Computed values

* (0 1 0)-oriented V2Se3 surface (P2_1/m), 9.8 Å film: PBEsol+DMFT maximum long-time d-shell magnetic moment in the paramagnetic phase 0.889 μ_B, largest equal-time local magnetic moment of any d shell 2.010 μ_B, quasiparticle mass enhancement factor m*/mb 1.693
* Hf2FePtSb2 (I-42d), (110) surface, 10.9 Å film: HSE06 ionization energy 4.3 eV
* Mg2SnSiAs4 (I-4): LDA (VWN) (remark: doubtful: it includes the strain energy of another functional's geometry) ΔH_mix relative to MgSiAs2 (I-42d) and MgSnAs2 (I-42d) 2.190 meV atom⁻¹
* (1 0 0)-oriented Sr4PbSe5 surface (I4/m), 19.6 Å film: r2SCAN+rVV10 calculated VBM–CBM gap 2.3 eV
* HfSn2S6 (C2/m): rev-vdW-DF2 enthalpy of formation -0.9 eV atom⁻¹
* GaAl2Se3 (C2/m): MS0 average electron effective mass 0.57 m_0
* (1 1 0)-oriented Sc3CoCu2 surface (P4/mmm), 8.9 Å film: PBEsol calculated VBM–CBM gap 0.0 eV
* TlBC4N4 (C2/c), P_{C}, 1 in 16: LDA calculated HOMO-LUMO gap 0.663 eV
* Sr2Cu (I4/mcm), Mn substituting for Cu, 1 in 8: r²SCAN ΔE_sub 0.5 eV
* CoPtNi2 (P4/mmm), Ni_{Pt} (q = 0), 32-atom cell, from the pure elements: r²SCAN energy of formation 0.6 eV
* KCu2NbSe4 (Pm), Cd_{Cu} (site 2 of 2), 1 in 8: HSE06 calculated largest spacing between adjacent energy levels near the Fermi level 1.361 eV, calculated HOMO-LUMO gap 0.756 eV, total spin moment ms of the cell 1 μ_B, maximum site-projected spin moment 0.600 μ_B
* Mn2Al3Si2 (Cm), Si_{i} (q = 0), 35-atom cell, from the pure elements: PBEsol (remark: doubtful: a label or description may not fit the structure that was computed) energy of formation 0.1 eV